Calculations on Pb replacing Ga (PbGa) (site 2 of 2) in γ-gallium monoselenide (#160) (1 in 14) with rVV10 yield a ΔE_sub of 1.55 eV. With PBEsol, we obtain for Zr2Ge (#189) a lowest q = 0 optical phonon frequency ν_opt (minus sign if imaginary) of 100.4 cm⁻¹. Calculations on LuO2 (C2/m) with PBEsol yield a hole effective mass (harmonic mean over directions) of 2.082 m0. Calculations on a neutral Si vacancy (5-fold site) in CaNiSi3 (I4mm) (25-atom cell) with HSE06 yield a density of states within about 0.4 eV of the Fermi energy of 0.219 states/eV per atom. Calculations on Ba replacing Cs (BaCs) in tetragonal caesium superoxide (#139) (1 in 8) with r2SCAN yield a lattice parameter a of 4.297 angstrom, a lattice constant c of 7.160 angstrom, an average bond length at the dopant site (10 nearest neighbors) of 2.802 angstrom and a relative change in mean atomic volume of -4.552 %. Calculations on Sc4P2SeS (#15) with HSE06 yield a V/N of 18.8 Å³/atom. With HISS, we obtain for a nanosheet of SnBiSbTe4 (#10) (1 layer) a theoretical lowest direct band-gap energy E_dir of 1.133 eV and a hole effective mass (harmonic mean over directions) of 0.185 m0. Calculations on Hf3ZrCo4Ni4In4 (#215) with LDA yield a density of states within about 0.4 eV of the Fermi energy of 0.795 states/eV per atom, a DOS spin polarization near EF of -5.82 % and a largest atomic spin magnetic moment of 0.361 Bohr magnetons. Calculations on S substituting for Te in AgInSeTe (R3m) (1 in 7) with PBEsol yield a ΔE_sub of -0.51 eV. With r2SCAN, we obtain for a neutral Mg vacancy (VMg) (site 2 of 5) in CaMg14Hf (#123) (32-atom cell) an average outward displacement of the defect's nearest neighbors of -0.036 angstrom and a largest host-atom relaxation distance of 0.093 angstrom. Calculations on Hf4Zr2GaSb2 (Amm2) with rSCAN (remark: doubtful: it includes the strain energy of another functional's geometry) yield a ΔE_mix vs. P-62m Hf6GaSb2 and P-62m Zr6GaSb2 of -31.54 meV per atom. With PET-MAD-S 1.6 (machine-learned potential), we obtain for MoSiC2 (#160) a C44 of 80.63 GPa, a Poisson's ratio from the Hill-averaged bulk and shear moduli of 0.283, a longitudinal acoustic velocity (polycrystalline average) of 8.128 km/s, a transverse elastic wave velocity in the polycrystal of 4.468 km/s and a Debye temperature (elastic) of 656.6 K. With PBEsol, we obtain for HfV2WN2 (P4mm) a density of states within about 0.2 eV of the Fermi energy of 0.543 states/eV per atom. Calculations on the (11-20) surface of InAl2NAs2 (P3m1) (3.9 Å film) with HSE06 yield an ionization potential (IP) of 5.73 eV. Calculations on Fe5Ga (100) (#65) (7.8 Å film) with PBEsol yield a net magnetic moment μ of 1.95 μB per atom. With HSE06, we obtain for Fe3Co2Pt (10-10) (#164) (14.0 Å film) (remark: doubtful: the result may have an error that comes from the set-up or the analysis) a largest atomic spin magnetic moment of 3.439 Bohr magnetons. Calculations on Pt4Zn2CdAl (#38) with LDA (remark: doubtful) yield a density of states within about 0.4 eV of the Fermi energy of 0.240 states/eV per atom. With PBEsol, we obtain for BeAg2SnSe4 (#121) a C33 of 87.16 GPa, a C44 of 24.00 GPa, a Poisson's ratio from the Hill-averaged bulk and shear moduli of 0.360, a longitudinal acoustic velocity (polycrystalline average) of 3.815 km/s, a transverse elastic wave velocity in the polycrystal of 1.782 km/s and a Debye temperature (elastic) of 207.6 K. Calculations on the (11-20) surface of RbK5As2 (P3m1) (14.4 Å film) with PBEsol (remark: doubtful) yield a work function φ of 2.30 eV. Calculations on a nanosheet of CrPd2O6 with PBEsol yield a largest atomic spin magnetic moment of 1.756 Bohr magnetons. With HSE06, we obtain for a neutral Y self-interstitial (Y_i) in YPd5Te (#123) (28-atom cell) a density of states within about 0.4 eV of the Fermi energy of 0.253 states/eV per atom. Calculations on a (001) film of Mg3PdIn (about 9 Å thick (on the ordered crystal's own axes), with Tl for the outermost In) with HSE06 (remark: doubtful) yield a density of states within about 0.2 eV of the Fermi energy of 0.370 states/eV per atom. With PET-OMAD-S (machine-learned potential), we obtain for a neutral Mo vacancy (VMo) in Ta2MoN3 (#187) (24-atom cell, from the pure elements) a formation energy E_f of 0.51 eV. Calculations on S substituting for O in Li8NbO6 (R-3) (4.17% S) with r2SCAN (remark: doubtful: a missing or small moment may come from starting with too little spin, or none) yield a density of states within about 0.4 eV of the Fermi energy of 0.351 states/eV per atom. With r2SCAN+rVV10, we obtain for Y replacing Sb (YSb) in SnSb2Te4 (#166) (25% Y) a lattice parameter a of 4.346 angstrom, a lattice constant c of 42.13 angstrom, an average bond length at the dopant site (6 nearest neighbors) of 3.086 angstrom and a relative change in mean atomic volume of 0.831 %. With PBEsol, we obtain for AlGa5Si6P6 (#8) a V/N of 20.1 Å³/atom. With r2SCAN+rVV10, we obtain for neutral Cr on the vanadium site (Cr_V) (next to 4 Cr, 1 Mn and 9 V) in V4CrMn (#123) (24-atom cell, from the pure elements) a formation energy E_f of 0.22 eV. Calculations on neutral Hf on the Pt site (HfPt) in HfSnPt2Se8 (#12) (24-atom cell, from the pure elements) with PET-OMAD-S (machine-learned potential) (remark: doubtful: it includes the strain energy of another functional's geometry) yield a formation energy E_f of -1.69 eV. With r2SCAN+rVV10, we obtain for a neutral Y vacancy (6-fold site) in Y3Si2 (P4/mbm) (30-atom cell) a density of states within about 0.4 eV of the Fermi energy of 0.649 states/eV per atom. With vdW-DF-cx, we obtain for a neutral Ag self-interstitial (Ag_i) in Ag5Cu2 (#139) (35-atom cell, Ag-rich) (remark: doubtful: it includes the strain energy of another functional's geometry) a formation energy E_f of 2.39 eV. With r2SCAN, we obtain for MgZnGaAl2 (I4mm) a density of states within about 0.4 eV of the Fermi energy of 0.212 states/eV per atom. Calculations on Ga replacing Zn (GaZn) (site 2 of 4) in Cd3HgZn4Te8 (#160) (1 in 12) with r2SCAN (remark: doubtful: the moment doesn't fit the electron count, so bands are partly filled on this k-mesh) yield a total magnetization of the cell of 0.875 Bohr magnetons and a largest atomic spin magnetic moment of 0.187 Bohr magnetons.